Simulation summary

r2SCAN+rVV10 predicts that an Ir₃ThKSi₃(001) slab (space group P4/nmm, #129) has a specific surface energy of 0.15 J m-2.
r2SCAN predicts that the (01-1) surface of Sc17Ti4Ta4C21 (space group P-1) has a specific surface energy of 2.08 J m-2.
r2SCAN gives a WTiC₂(101̄2) slab (space group P6₃/mmc, #194) a specific surface energy of 2.83 J m-2.
r2SCAN+rVV10 predicts that a MoCd₈Hg₂CuTe₈Se₄(001) slab (space group Cm, #8) has a specific surface energy of 0.37 J m-2.